Q: What does r2SCAN give for AuPS (Pnma)?
A: The average surface energy γ_avg of the Wulff particle is 0.18 J/m², the area fraction of the dominant facet family in the Wulff shape is 67 %, the degree of flatness of the equilibrium particle shape is 3.88, the elongation of the equilibrium crystal shape is 2.31, the equilibrium crystal shape (ECS) sphericity Ψ is 0.57 and the energy of formation for a particle 5 nanometres in size is -0.142 eV atom⁻¹.

Task: estimate the r2SCAN result for SnB4O7 (P2/c).
Answer: average surface energy γ_avg of the Wulff particle 0.22 J/m², area fraction of the dominant facet family in the Wulff shape 51 %, degree of flatness of the equilibrium particle shape 3.28 and energy of formation for a particle 5 nanometres in size -2.309 eV atom⁻¹